Computed values

With HISS, we obtain for hexagonal Pr2O3 (at the r2SCAN geometry) (remark: 4f levels left out) a theoretical least direct gap of 6.23 eV.